Computed values

Within revTPSS, Co3CuN (space group Pm-3m) is found to have a volume of 10 Å3/atom.

Within hybrid DFT (HSE06), AlTaO4 (space group Pbcn) (remark: without LO-TO splitting) is found to have a highest Γ-point phonon frequency of 879 cm-1.